First-principles data

r²SCAN+D3(BJ)-ATM gives a sheet of MoReS₄ (space group C2/m) (2 ML) an electronic DOS in a window of about ±0.2 eV centered on the Fermi energy of 0.431 states/eV per atom.

BLYP+D3 gives a Cd-for-In substitution (site 4 of 8) in In₈Se₇S (space group Pm) (6.25% Cd doping) a theoretical widest band gap in the vicinity of the Fermi level of 0.235 eV and a theoretical electronic gap between occupied and empty levels of 0.000 eV.

DFT-LDA gives a Ga-for-Si substitution (next to 4 Ge) in Sn₂Si₄C₃Ge₃ (space group Pmm2) (1 of 8 replaced) an electronic DOS in a window of about ±0.4 eV centered on the Fermi energy of 0.109 states/eV per atom.

GGA-PBE predicts that the (010) face of FeNiB₂ (space group P2₁/m) (t_film = 6.0 Å) has a workfunction of 5.26 eV.

HSE predicts that LaGdPt₂Bi₂ (space group P-4m2) has a theoretical bandgap energy of 0.00 eV.

GGA-PBEsol gives MgHgZn₄O₆ (space group Cm) an E_mix (ref. MgZn₂O₃ and HgZn₂O₃, both Cm) of 3.855 meV/atom.

GGA-PBEsol gives a neutral Al self-interstitial in chalcopyrite CuAlSe₂ (vs. pure elements, 32 atoms/cell) a formation energy E_f of 2.81 eV.

MACE-MPA-0 (machine-learned potential) gives Zr₃WCo₂Si₃ (space group Amm2) an enthalpy of formation of -0.73 eV/atom.

GGA-PBEsol gives an Ag-for-Li substitution in Li₂HfVO₄ (space group P4/mmm) (25% Ag doping) a lattice parameter a of 4.311 Å, a lattice constant c of 4.159 Å, a mean dopant-site bond length (CN = 6) of 2.287 Å and a ΔV_atom/V_atom of 5.693 %.

GGA-PBEsol predicts that a (100) film of SnGeSiN4 (about 14 Å thick (on the ordered crystal's own axes), with Pb for the outermost Sn) has a theoretical bandgap energy of 0.00 eV.

GGA-PBE gives GaAlAsSb (space group R3m) (remark: doubtful) an electron band mass of 0.11 m_e.

r²SCAN predicts that WMoP₃As (space group Cm) has an electronic DOS in a window of about ±0.4 eV centered on the Fermi energy of 0.167 states/eV per atom.

HSE predicts that the (10-10) face of wurtzite ZnO (space group P6₃mc) (t_film = 11.2 Å) has a theoretical smallest direct gap of 2.488 eV. When bulk ZnO (P63mc) is measured, the band gap is 3.2 eV (300 K).

GGA-PBE predicts that Cd₃HgSe₄ (space group Pm) has a volume of 29.9 Å3/atom.

HSE gives a sheet of Ga₃Te₂Se a conduction band minimum below the vacuum level of 3.22 eV.

HSE06@PBE predicts that an As-for-S substitution in BaS₂ (space group C2/c) (6.25% As doping) has a theoretical electronic gap between occupied and empty levels of 0.854 eV and a largest atomic spin magnetic moment of 0.227 μB.

r²SCAN predicts that the (110) face of TiNbRu₂ (space group P4/mmm) (t_film = 6.5 Å) has a workfunction of 4.58 eV.

r²SCAN predicts that the (010) surface of MnCoP (space group Pnma) (6.8 Å film) has an electronic DOS in a window of about ±0.2 eV centered on the Fermi energy of 0.640 states/eV per atom, a degree of spin polarisation around EF of -5.06 % and a largest atomic spin magnetic moment of 3.577 μB.

rev-vdW-DF2 gives the (001) face of W₃Mo₂ (space group C2/m) (t_film = 14.9 Å) an electronic DOS in a window of about ±0.2 eV centered on the Fermi energy of 0.684 states/eV per atom.

GGA-PBE predicts that MgZnSe₂ (space group R3m) has a lattice parameter a of 4.143 Å and a lattice constant c of 20.37 Å.

r²SCAN gives the (10-10) face of TiReSi (space group P-62m) (t_film = 19.7 Å) an electronic DOS in a window of about ±0.2 eV centered on the Fermi energy of 0.444 states/eV per atom.

r²SCAN gives a neutral Zn vacancy (site 2 of 3) in Mg2Zn3S5 (space group Cm) (30-atom cell, from the pure elements) a formation energy E_f of 4.84 eV.

GGA-PBEsol gives the (100) face of beta-Sn-type InSb (t_film = 14.5 Å) an electronic DOS in a window of about ±0.2 eV centered on the Fermi energy of 0.457 states/eV per atom.

GGA-PBE predicts that AlGa₃Sb₂As₂ (space group Fmm2) has a density of 4.869 g/cm^3, an average nearest-neighbor distance of 2.560 Å, a lattice parameter a of 8.460 Å, a unit-cell parameter b of 8.464 Å, a lattice constant c of 11.99 Å and an average distance from Al to its 4 nearest neighbors of 2.592 Å.